Computed values

formula; case; method; remark; partial charge of the reacting Ru atom at the transition state from Bader analysis [e]; partial charge of the reacting C atom at the transition state from Bader analysis [e]; partial charge of the reacting H atom at the transition state from Bader analysis [e]
Ru(0001) (clean surface); "reaction HfCp2Me2 → C12H15Hf* + H* (by C-H scission; HfCp2Me2 = bis(cyclopentadienyl)dimethylhafnium) at a full inhibitor layer of trimethoxy(propyl)silane (bound by Si(nPr)(OMe)3 → SiC6H15O3* + ½ H2; 1.9 per nm²), 1.57 nm² periodic slab model"; r2SCAN+rVV10; "an unconfirmed saddle; the inhibitors move aside, over an unknown barrier"; 0.06; -0.26; -0.02